DFT results

Crystal  Case  Theory  Remark  Result
an isolated pair of neutral P and Au atoms  lowest electronic state found, the interaction energy over the bare nuclei's repulsion  scalar-relativistic r2SCAN  not checked against measurements  screening function φ(0.25 Å) 0.160; screening function φ(0.3 Å) 0.123; screening function φ(0.35 Å) 0.0967; screening function φ(0.4 Å) 0.0768; screening function φ(0.45 Å) 0.0613; screening function φ(0.5 Å) 0.0493
an isolated pair of neutral Ar and As atoms  lowest electronic state found, the interaction energy over the bare nuclei's repulsion  scalar-relativistic r2SCAN  not checked against measurements  screening function φ(1.8 Å) 0.00109; screening function φ(2 Å) 0.000712; screening function φ(2.2 Å) 0.000554; screening function φ(2.4 Å) 0.000382; screening function φ(2.6 Å) 0.000227; screening function φ(2.8 Å) 0.000131
an isolated pair of neutral Al and Co atoms  lowest electronic state found, the interaction energy over the bare nuclei's repulsion  scalar-relativistic r2SCAN  not checked against measurements; r2SCAN's free Co atom has a configuration that isn't the lowest in CCSD(T)  screening function φ(0.8 Å) 0.0234; screening function φ(0.9 Å) 0.0156; screening function φ(1 Å) 0.0104; screening function φ(1.1 Å) 0.00696; screening function φ(1.2 Å) 0.00471; screening function φ(1.3 Å) 0.00321
an isolated pair of neutral Cl and Ta atoms  lowest electronic state found, the interaction energy over the bare nuclei's repulsion  scalar-relativistic r2SCAN  not checked against measurements; lacks spin-orbit coupling, which matters here  screening function φ(1 Å) 0.00727; screening function φ(1.1 Å) 0.00515; screening function φ(1.2 Å) 0.00358; screening function φ(1.3 Å) 0.00241; screening function φ(1.4 Å) 0.00156; screening function φ(1.5 Å) 0.000925
isolated neutral Mg–Cu atom pair  lowest electronic state found, the interaction energy over the bare nuclei's repulsion  scalar-relativistic r2SCAN  not checked against measurements  screening function φ(1.6 Å) 0.00105; screening function φ(1.8 Å) 0.000241; screening function φ(2 Å) -0.000228; screening function φ(2.2 Å) -0.000480
isolated neutral Sn–I atom pair  lowest electronic state found, the interaction energy over the bare nuclei's repulsion  scalar-relativistic r2SCAN  not checked against measurements  screening function φ(2.4 Å) -0.000155
isolated neutral Ne–Cr atom pair  lowest electronic state found, the interaction energy over the bare nuclei's repulsion  scalar-relativistic r2SCAN  not checked against measurements  screening function φ(0.4 Å) 0.117; screening function φ(0.45 Å) 0.0929; screening function φ(0.5 Å) 0.0739; screening function φ(0.6 Å) 0.0483; screening function φ(0.7 Å) 0.0335; screening function φ(0.8 Å) 0.0246
isolated neutral V–Hg atom pair  lowest electronic state found, the interaction energy over the bare nuclei's repulsion  scalar-relativistic r2SCAN  not checked against measurements; r2SCAN's free V atom has a configuration that isn't the lowest in CCSD(T)  screening function φ(1.6 Å) 0.000894; screening function φ(1.8 Å) 0.000442; screening function φ(2 Å) 0.000199; screening function φ(2.2 Å) 7.05e-05; screening function φ(2.4 Å) 5.81e-07; screening function φ(2.6 Å) -3.17e-05
isolated neutral Ga–Cs atom pair  lowest electronic state found, the interaction energy over the bare nuclei's repulsion  scalar-relativistic r2SCAN  not checked against measurements  screening function φ(2.2 Å) 0.000176; screening function φ(2.4 Å) 5.64e-05; screening function φ(2.6 Å) -1.54e-05; screening function φ(2.8 Å) -5.64e-05
an isolated pair of neutral H and S atoms  lowest electronic state found, the interaction energy over the bare nuclei's repulsion  scalar-relativistic r2SCAN  not checked against measurements  screening function φ(0.25 Å) 0.292; screening function φ(0.3 Å) 0.249; screening function φ(0.35 Å) 0.214; screening function φ(0.4 Å) 0.184; screening function φ(0.45 Å) 0.157; screening function φ(0.5 Å) 0.131
isolated neutral C–Sr atom pair  lowest electronic state found, the interaction energy over the bare nuclei's repulsion  scalar-relativistic r2SCAN  not checked against measurements  screening function φ(0.9 Å) 0.0186; screening function φ(1 Å) 0.0124; screening function φ(1.1 Å) 0.00815; screening function φ(1.2 Å) 0.00533; screening function φ(1.3 Å) 0.00344; screening function φ(1.4 Å) 0.00214
isolated neutral K–Rh atom pair  lowest electronic state found, the interaction energy over the bare nuclei's repulsion  scalar-relativistic r2SCAN  not checked against measurements  screening function φ(0.25 Å) 0.183; screening function φ(0.3 Å) 0.146; screening function φ(0.35 Å) 0.117; screening function φ(0.4 Å) 0.0927; screening function φ(0.45 Å) 0.0750; screening function φ(0.5 Å) 0.0615
isolated neutral S–S atom pair  lowest electronic state found, the interaction energy over the bare nuclei's repulsion  scalar-relativistic r2SCAN  not checked against measurements  screening function φ(0.15 Å) 0.377; screening function φ(0.2 Å) 0.290; screening function φ(0.25 Å) 0.228; screening function φ(0.3 Å) 0.186; screening function φ(0.35 Å) 0.157; screening function φ(0.4 Å) 0.131
isolated neutral He–La atom pair  lowest electronic state found, the interaction energy over the bare nuclei's repulsion  scalar-relativistic r2SCAN  not checked against measurements; r2SCAN's free La atom has a configuration that isn't the lowest in CCSD(T)  screening function φ(1.2 Å) 0.0102; screening function φ(1.3 Å) 0.00771; screening function φ(1.4 Å) 0.00577; screening function φ(1.5 Å) 0.00426; screening function φ(1.6 Å) 0.00310; screening function φ(1.8 Å) 0.00159
an isolated pair of neutral Ru and Pb atoms  lowest electronic state found, the interaction energy over the bare nuclei's repulsion  scalar-relativistic r2SCAN  not checked against measurements  screening function φ(0.4 Å) 0.0624; screening function φ(0.45 Å) 0.0490; screening function φ(0.5 Å) 0.0392; screening function φ(0.6 Å) 0.0261; screening function φ(0.7 Å) 0.0176; screening function φ(0.8 Å) 0.0119
isolated neutral He–As atom pair  lowest electronic state found, the interaction energy over the bare nuclei's repulsion  scalar-relativistic r2SCAN  not checked against measurements  screening function φ(0.07 Å) 0.591; screening function φ(0.1 Å) 0.495; screening function φ(0.125 Å) 0.432; screening function φ(0.15 Å) 0.377; screening function φ(0.2 Å) 0.288; screening function φ(0.25 Å) 0.222